According to r2SCAN on HSE06 geometries, the Vac_{Y}–Ge_{Y} pair in bixbyite yttrium oxide (charge -1, spin 1/2, on the Y site with 6 O at a mean 2.28 Å and the Y site with 6 O at a mean 2.28 Å, about C1 symmetry, nucleus: Y with 6 O at 2.24 to 2.33 Å, 5.05 Å from the atom with the most spin) (remark: this charge is never the stable one; the isotropic part lacks core polarization) has an isotropic ⁸⁹Y hyperfine coupling a of -0.80 MHz and an axial ⁸⁹Y hyperfine coupling b (A∥ = a + 2b) of -0.42 MHz.
At the HSE06 level, Sr on La's site next to Y on La's site in hexagonal La2O3 (P-3m1) (charge 0, spin 1/2, about C1 symmetry, nucleus: Y with 6 O at 2.21 to 2.47 Å, part of the defect, 2.42 Å from the atom with the most spin) (remark: a lower, rearranged state exists; the isotropic part lacks core polarization) shows an isotropic ⁸⁹Y hyperfine coupling a of 10.7 MHz and an axial ⁸⁹Y hyperfine coupling b (A∥ = a + 2b) of 0.29 MHz.
According to PBEsol on HSE06 geometries, the Y_{Al}–Mg_{Al} pair in sapphire (alumina) (charge 0, spin 1/2, about C1 symmetry, nucleus: Y with 8 O at 2.07 to 3.05 Å, part of the defect, 4.12 Å from the atom with the most spin) (remark: the isotropic part lacks core polarization) has an isotropic ⁸⁹Y hyperfine coupling a of -8.29 MHz and an axial ⁸⁹Y hyperfine coupling b (A∥ = a + 2b) of -5.96 MHz.
At the HSE06 level, Sn on Hf's site next to Y on Hf's site in monoclinic HfO2 (P21/c) (charge 0, spin 1/2, about C1 symmetry, nucleus: Y with 7 O at 2.15 to 2.39 Å, part of the defect, 4.5 Å from the atom with the most spin) (remark: the isotropic part lacks core polarization) shows an isotropic ⁸⁹Y hyperfine coupling a of -10.8 MHz and an axial ⁸⁹Y hyperfine coupling b (A∥ = a + 2b) of -2.60 MHz.